First-principles data

According to r2SCAN, Cu3Al (P4/mmm) (uniaxial [001] strain of -4.5%, laterally clamped) has an electronic density of states near the Fermi level (within about 0.2 eV) of 0.282 states/eV per atom and an average Fermi velocity of 10.57 10⁵ m/s.

At the PBEsol level, MoPAs (Cm) (+0.8% uniaxial strain along [100]) shows an electronic density of states near the Fermi level (within about 0.2 eV) of 0.288 states/eV per atom, a strain energy of 1.027 meV per atom and a uniaxial tensile stress (negative in compression) of 2.645 GPa.

At the r2SCAN level, AgIn2Bi2 (I4mm) shows an electronic density of states near the Fermi level (within about 0.2 eV) of 0.498 states/eV per atom.

According to PBE, Ga3AlNAs3 (Cm) (remark: doubtful) has an electronic density of states near the Fermi level (within about 0.2 eV) of 0.049 states/eV per atom.

According to r2SCAN+rVV10, WReS3Te (P3m1) has an electronic density of states near the Fermi level (within about 0.2 eV) of 0.342 states/eV per atom.

At the LDA level, BaTaO3 (Pm-3m) (biaxially strained by -2% in the (111) plane) shows an electronic density of states near the Fermi level (within about 0.2 eV) of 0.213 states/eV per atom, a strain energy of 10.90 meV per atom and a half-trace of the in-plane stress tensor (compression negative) of -6.453 GPa.

At the PBE+D3 level, Ag3Cd3Sn2 (Pmm2) shows an electronic density of states near the Fermi level (within about 0.2 eV) of 0.311 states/eV per atom.

According to rev-vdW-DF2, hexagonal close-packed ruthenium has an electronic density of states near the Fermi level (within about 0.2 eV) of 0.795 states/eV per atom and an average Fermi velocity of 6.838 10⁵ m/s.

According to revTPSS, IrCo3 (P-6m2) (biaxially strained by -2% in the (0001) plane) has an electronic density of states near the Fermi level (within about 0.2 eV) of 1.053 states/eV per atom, an average Fermi velocity of 3.036 10⁵ m/s, a spin polarisation near the Fermi level of -18.90 % and a maximum spin magnetic moment on a single atom of 1.694 Bohr magnetons.

At the TPSS level, Ti2TaW3 (P3m1) shows an electronic density of states near the Fermi level (within about 0.2 eV) of 1.055 states/eV per atom.

At the r2SCAN level, SnSi2CGe2 (P3m1) shows an electronic density of states near the Fermi level (within about 0.2 eV) of 0.248 states/eV per atom.

At the PBEsol level, Mn3Ag2Cu5 (P4/mmm) (under biaxial strain of +1.6% in the (001) plane, other dimensions fixed) shows an electronic density of states near the Fermi level (within about 0.2 eV) of 0.583 states/eV per atom, a spin polarisation near the Fermi level of -48.60 % and a maximum spin magnetic moment on a single atom of 3.486 Bohr magnetons.